Compound & Symmetry & Case & Functional & Result \\
\hline
O6 Pb1 Sr1 Zr2 & P4/mmm & - & r2SCAN meta-GGA & lattice parameter along the a axis 4.152 Å; lattice parameter c 8.309 Å; mass density 6.645 g/cm3; nearest-neighbor distance averaged over all atoms 2.244 Å \\
Hf4 S2 Se8 Zr1 & P-3m1 & at a pressure of 6 GPa & PBE+D3(BJ) & lattice parameter along the a axis 3.587 Å; lattice parameter c 28.37 Å; mass density 7.888 g/cm3; nearest-neighbor distance averaged over all atoms 2.598 Å; shortest bond length from S to its first coordination sphere 2.507 Å; d_max from S to its first coordination shell 2.507 Å \\
Be1 Co2 O3 & Imm2 & under biaxial strain of -1% in the (001) plane & GGA-PBE & lattice parameter along the a axis 2.908 Å; cell length b 9.001 Å; lattice parameter c 4.423 Å; mass density 5.018 g/cm3; nearest-neighbor distance averaged over all atoms 1.742 Å; shortest bond length from O to its first coordination sphere 1.639 Å \\
Cu3PS4 & Pm & -0.8% biaxial strain in the (001) plane & r2SCAN meta-GGA & lattice parameter along the a axis 5.866 Å; cell length b 3.913 Å; lattice parameter c 6.026 Å; mass density 4.201 g/cm3; nearest-neighbor distance averaged over all atoms 2.169 Å; shortest bond length from Cu to its first coordination sphere 2.217 Å \\
Fe3 O8 V2 & Cmce & - & PBE+U & lattice parameter along the a axis 6.215 Å; cell length b 11.96 Å; lattice parameter c 8.427 Å \\
ordered CdSe0.25Te0.75 & P3m1 & under biaxial strain of -1% in the (0001) plane & GGA-PBE & lattice parameter along the a axis 4.561 Å; lattice parameter c 15.19 Å; mass density 5.532 g/cm3; nearest-neighbor distance averaged over all atoms 2.785 Å; shortest bond length from Cd to its first coordination sphere 2.687 Å; d_max from Cd to its first coordination shell 2.870 Å \\
GaBAsSb & R3m & at 1 GPa & GGA-PBEsol & lattice parameter along the a axis 3.284 Å; lattice parameter c 24.58 Å; mass density 6.016 g/cm3; nearest-neighbor distance averaged over all atoms 2.244 Å; Ga-site bond distance averaged over the first neighbor shell 2.627 Å \\
PbLaScO4 & I4mm & +1.5% uniaxial strain along [001] & GGA-PBEsol & lattice parameter along the a axis 3.890 Å; lattice parameter c 13.49 Å; mass density 7.402 g/cm3; nearest-neighbor distance averaged over all atoms 2.131 Å; shortest bond length from Pb to its first coordination sphere 2.148 Å; d_max from Pb to its first coordination shell 2.148 Å \\